DFT results

Q: What does r2SCAN+rVV10 give for pyrite-type magnesium ditelluride?
A: The formation energy per atom is -0.71 eV per atom.